## an extra Sn atom in amorphous WSi2, relaxed from the largest voids, mean over sites
RPBE on r²SCAN geometries results
remark: the same calculation in r2SCAN missed its lab check; a learned potential made the glass; a lower path may be missing; single hops understate the barrier to diffusion
minimum migration energy for one hop: 0.94 eV
solution energy at the transition state of the lowest-barrier hop (bulk Sn reference): 2.16 eV

## 4H-SiC(0001) with bilayer-height steps and H termination away from the reaction site, reaction H(g) + CH3* → CH4(g) (abstraction by a radical) at a surface C atom at a step's edge, a neighbouring C bears H, 2.62 nm² cell
r²SCAN+rVV10 results
remark: not checked against measurements
precursor-state adsorption energy before reaction (negative = bound): -0.10 eV
reaction energy from separated reactants to adsorbed products, before desorption: -1.62 eV
desorption energy of the gaseous product: 0.13 eV

## transgranular (lattice) diffusion of W in fcc Ir
RPBE results
remark: the same calculation in r2SCAN missed its lab check
energy of W in the substitutional position above its ground-state configuration there: 0.00 eV
energy of substitutional W paired with an Ir-site vacancy, relative to the lowest-energy W state there: 1.50 eV

## adsorbate-free Cu (100) facet, surface Cu atom (bonded to 8 Cu, and to C of the adsorbate; 0.1 Å above the adsorbate-free surface's top heavy atom) beside intact adsorbed hexafluoroacetylacetone (enol), coverage 0.99 per nm²
r²SCAN ΔSCF on r²SCAN+rVV10 geometries results
remark: its lab check passed, but had no case like this
E_B(Cu 2p3/2) (E_F = 0, calibrated to one experimental line): 932.76 eV
ΔBE(Cu 2p3/2) vs. the substrate peak: -0.04 eV
initial-state component of the Cu 2p3/2 binding energy shift with respect to the substrate line: 0.11 eV
final-state component of the Cu 2p3/2 CLS (referenced to the substrate line): -0.15 eV

## TaC [Fm-3m], In migration by the vacancy mechanism, on C's site, paired with a vacancy of C, rich limits set by the pure elements or spontaneous vacancies, ignoring other compounds
PBEsol on r²SCAN geometries results
remark: the same calculation in r2SCAN missed its lab check; diffusion in real samples may be far faster
E_a for diffusion, equilibrium c_v, Ta-rich: 2.97 eV
E_a for diffusion, equilibrium c_v, C-rich: 3.39 eV

## Ge, pair made of oxygen at an interstitial site and a substitutional phosphorus atom (O_i–P_Ge), at the measured lattice, charge +1, Cs symmetry, atom: the defect's O, with 1 P and 1 Ge as neighbours
r²SCAN results
Einstein wavenumber ν̃_E in the stiffest direction with the remaining atoms held fixed: 877 cm^-1
single-atom vibrational frequency along the axis of intermediate stiffness with all other atoms frozen: 276 cm^-1
ν̃_E (softest axis, all other atoms fixed): 124 cm^-1

## amorphous gallium zinc oxide with an atomic Ga:Zn ratio of 1:2, Zn atom (bonded to 4 O; 2.46 Å from the defect) at interstitial H (charge +1; as a hydroxyl; nearest metals Zn at 2.5 Å, Zn at 2.5 Å, Zn at 2.5 Å, Zn at 2.8 Å and Zn at 2.8 Å)
r²SCAN results
remark: not checked against measurements; a learned potential made the glass; without the cell's charged background, about 0.2 eV higher per unit of positive charge; with the core hole its sign may differ
initial-state chemical shift of the Zn 1s binding energy from its mean in the defect-free film: 0.75 eV
Zn 1s BE shift (initial state only, same atom, defective minus pristine): 0.30 eV

## amorphous In-Ga oxide (In:Ga = 1:2), O atom (bonded to 1 In and 2 Ga; 3.22 Å from the defect) at interstitial H (charge -1; as H on metal; nearest metals In at 1.8 Å, Ga at 1.9 Å, Ga at 2.6 Å, In at 2.7 Å and Ga at 3.2 Å)
r²SCAN results
remark: not checked against measurements; a learned potential made the glass; usually not the lowest form at this charge; without the cell's charged background, about 0.2 eV higher per unit of positive charge; with the core hole its sign may differ
initial-state chemical shift of the O 1s binding energy from its mean in the defect-free film: -0.49 eV
O 1s BE shift (initial state only, same atom, defective minus pristine): 0.05 eV

## sinoite (Si2N2O), substitutional cobalt on the silicon site (Co_Si), charge 0, spin 5/2, about C1 symmetry, nucleus: Co with 1 O at 1.78 Å and 3 N at 1.81 to 1.84 Å, part of the defect and with the most spin
HSE results
remark: transition-metal guests' couplings missed their lab check; the orbital term is left out, and may be large
smallest-magnitude principal value of the ⁵⁹Co hyperfine tensor: -121 MHz
intermediate-magnitude principal value of the ⁵⁹Co hyperfine tensor: -131 MHz
largest-magnitude ⁵⁹Co principal HFCC A_ii: -144 MHz
core-polarization contribution to the isotropic hyperfine coupling of ⁵⁹Co: -156 MHz

## amorphous InGaZnO_x (In/Ga/Zn molar ratio 2/3/1), O atom (bonded to 1 In and 2 Ga; 3.92 Å from the defect) (the lower in coupling of 2 such) at interstitial H (charge -1; as a hydroxyl; nearest metals Zn at 2.3 Å, Ga at 2.5 Å, In at 2.7 Å, In at 3.0 Å and Ga at 3.1 Å)
r²SCAN results
remark: such values missed their lab check; a learned potential made the glass; it may ionize in a larger cell; metals trap two of the electrons, and in HSE06 such forms are almost never as stable as charge +1; includes a lasting rearrangement of the glass
C_Q(¹⁷O): 4.10 MHz
quadrupolar asymmetry parameter η_Q: 0.77

## β-Si3N4(0001) with 6.0 NH2 and 6.0 NH per nm², reaction N-H* + Al(OMe)3 → N-Al(OMe)2* + MeOH (first ligand exchange), 1.50 nm² cell
r²SCAN+rVV10 results
remark: not checked against measurements
energy of adsorption of the unreacted species (exothermic taken as negative): -2.14 eV
net energy change from isolated reactants to isolated products: -0.84 eV
net energy change from isolated reactants to isolated products at the most favorable site examined: -1.32 eV
reaction energy from isolated reactants to adsorbed products (before desorption): -1.40 eV
desorption energy of the gas-phase product: 0.56 eV

## HCl-covered tetragonal SrTiO3(001), TiO2-terminated, at 9.9 HCl per nm², starting from the bare surface, 1.21 nm² cell
r²SCAN+rVV10 results
remark: a rebuilt layer, which a real surface needn't reach
initial mean Bader charge of surface O later bonded to 1 added H: -1.26 e
final-state mean Bader charge of surface oxygen bonded to 1 added H: -1.29 e
mean length of the intact back bonds to Sr, Ti before the modification (surface O bonded to 1 H of the added atoms): 2.277 Å
mean length of the intact back bonds to Sr, Ti after the modification (surface O bonded to 1 H of the added atoms): 2.476 Å

## Al2O3-covered, gallium-terminated GaAs(001), Ga atom (bonded to 1 O at 1.82 Å and 2 As at 2.37 to 2.38 Å; 0.0 Å from the defect's centre; 0.9 Å into the GaAs from the interface) at a Ga dangling bond (backed by two As and one O) (charge +1; 0.9 Å into the GaAs from the interface) in a stack
HSE06 ΔSCF results
remark: atoms' shifts narrowly missed their lab check; one small model of the interface
XPS binding-energy shift of Ga 2p from the same atom's defect-free value: 1.19 eV

## aluminum nitride AlN, pair made of a nitrogen vacancy and substitutional germanium on the aluminum site (V_N–Ge_Al), charge -3, spin 1/2, about Cs symmetry, nucleus: N with 4 Al at 1.80 to 2.14 Å, 3.0 Å from the atom with the most spin
HSE results
nitrogen-14 hyperfine interaction tensor eigenvalue closest to zero: 3.84 MHz
¹⁴N A-tensor eigenvalue of intermediate magnitude: 3.85 MHz
¹⁴N hyperfine A-tensor eigenvalue with the largest absolute value: 7.09 MHz
core-polarization correction to the ¹⁴N Fermi-contact hyperfine coupling: -0.92 MHz

## binding of C2H8N2 to [Ru(C2H8N2)2(H2O)2]³⁺ in water to give [Ru(C2H8N2)3]³⁺ and 2 H2O, ligand, in any protonation state: ethylenediamine
PBE0-D3(BJ)/SMD//B3LYP-D4 with 12 explicit outer waters results
remark: the same calculation in ωB97M-V/SMD missed its lab check; the method's mean absolute error on like measurements is 3.3 log units; a structure keeps a stray imaginary mode
log stability constant (log₁₀ K) at 25 °C: 16.3

## bare GaN(10-10), surface N atom (bonded to 3 Ga, and to Pt of the adsorbate; 0.1 Å above the adsorbate-free surface's top heavy atom) beside reacted Pt(MeCp)Me3 (split into C8H13Pt (on Ga and N) and CH3 (on Ga)), coverage 1.01 per nm²
HSE06 ΔSCF on r²SCAN+rVV10 geometries results
remark: its lab check passed, but had no case like this; other products may be lower
N 1s binding energy (referenced to the vacuum level of the adsorbate-free surface, calibrated to one measured line): 401.29 eV
ΔBE(N 1s) vs. the substrate peak: -0.50 eV

## low quartz (SiO2), pair made of potassium at an interstitial site and substitutional gallium on the silicon site (K_i–Ga_Si), charge +1, spin 1/2, about C1 symmetry, nucleus: O with 2 Si at 1.60 to 1.63 Å, 2.52 Å from the atom with the most spin
HSE results
remark: HSE06, which gave the structure, may spread the hole too far
N_p↑ − N_p↓ in the atom's PAW sphere: 0.059 electrons

## formation of Co(PF3)4* and H* from CoH(PF3)4* on the Co/Si-terminated CoSi(100) slab with P preadsorbed at an areal density of 5.1 nm⁻², 1.56 nm² cell
r²SCAN+rVV10//rev-vdW-DF2 results
remark: this method puts whole depositions too far uphill; the surface itself rearranges; the slab's lower magnetic state isn't used
surface reaction energy ΔE, each adsorbate in its own cell: 0.47 eV

## intermetallic Nb3Al [Pm-3n], freestanding nanowire (growth direction [100], diameter 1.02 nm), 24 atoms per repeat, as Al6Nb18
PBEsol on rescaled r²SCAN geometries results
remark: this method missed its lab check on elements' work functions
work function Φ: 3.97 eV

## gaseous SeO(OH), name: hydroxooxoselenium
binary-encounter-Bethe (BEB) theory on G0W0 levels//ωB97X-D3(BJ) results
remark: this method missed its lab check
peak electron-impact total ionization cross section (TICS): 7.22 Å²

## N diffusion along the coincidence-site-lattice interface between Ir(111) and Ta-terminated WC-structured TaN(0001), matched at 16:13 surface cells, rotated by 13.9°, TaN strained by 2.7% and 2.7%
GGA-PBEsol results
remark: the same calculation in r2SCAN missed its lab check; an idealized interface
E_m(N_i) along [-101]: 1.85 eV
E_m(N_i) along [1-21]: 1.85 eV

## titanium silicide TiSi2 [Cmcm], vacancy-mediated tungsten diffusion, on Ti's site, paired with a vacancy of Ti, axes a < c < b, rich limits set by the pure elements or spontaneous vacancies, ignoring other compounds
RPBE on r²SCAN geometries results
remark: the same calculation in r2SCAN missed its lab check; an upper bound; diffusion in real samples may be far faster
E_a for diffusion, equilibrium c_v, Ti-rich: 7.21 eV
E_a for diffusion, equilibrium c_v, Si-rich: 5.84 eV

## fluorinated anatase TiO2(101) with an F coverage of 10.3 nm⁻², reaction TiH3* + F* → Ti vacancy + TiH3F(g) at a top Ti atom (originally bonded to 4 O and 2 F), 1.16 nm² cell
rev-vdW-DF2//r²SCAN+rVV10 results
remark: not checked against measurements; a state may be metastable
E_des(etch product): 3.62 eV

## aqueous H2O2 with NH3 oxidizing the Ge-Ge bond of the germanium model cluster GeH(OH)2-GeH3, 3 further explicit waters, etchant at 1 mol/L, its parts already together, multistep oxidation
PBE0-D3(BJ)/SMD//B3LYP-D4 results
remark: this method missed its lab check; ωB97M-V's barriers for Ge and SiGe are far above those from measured etch rates
largest free energy barrier at 25 °C measured from the reactants or any preceding minimum: 92.0 kJ mol⁻¹
log10 of the Eyring rate constant per bond (s⁻¹) at 25 °C and 1 M preassociated etchant: -3.3